{"compound": "2H-aluminum nitride", "system": "Be_Al–Be_Al center, charge -1, spin 1/2, about Cs symmetry, nucleus: N with 1 Be at 1.77 Å and 2 Al at 1.88 Å, with the most spin", "method": "PBEsol on HSE06 geometries", "isotropic hyperfine parameter A_iso of ¹⁴N [MHz]": 15.8, "nitrogen-14 anisotropic hyperfine parameter (A∥ − a)/2 [MHz]": 29.6, "¹⁴N nuclear quadrupole coupling constant [MHz]": 4.93, "N↑ − N↓ in the atom's Voronoi cell [electrons]": 0.649}